Formula; Symmetry; Functional; Result
trigonal BaPaTaO6; P-31c; r2SCAN + SOC; "spin-splitting energy ΔE (VB) 0.00 meV; α (VB spin splitting) 0.00 eV Å; spin-orbit-induced spin splitting in the conduction band 0.00 meV; conduction-band spin-splitting coefficient α 0.00 eV Å"
CdIn2F8; C2/m; r2SCAN + SOC; "spin-splitting energy ΔE (VB) 0.00 meV; α (VB spin splitting) 0.00 eV Å; spin-orbit-induced spin splitting in the conduction band 0.00 meV; conduction-band spin-splitting coefficient α 0.00 eV Å"
monoclinic Sc2PdPtSb2; Pm; r2SCAN + SOC; "spin-splitting energy ΔE (VB) 0.00 meV; spin-orbit-induced spin splitting in the conduction band 7 meV; conduction-band spin-splitting coefficient α 0.16 eV Å"
rhombohedral SiI3 (hexaiododisilane); R-3; r2SCAN + SOC; "spin-splitting energy ΔE (VB) 0.00 meV; α (VB spin splitting) 0.00 eV Å; spin-orbit-induced spin splitting in the conduction band 0.00 meV; conduction-band spin-splitting coefficient α 0.00 eV Å"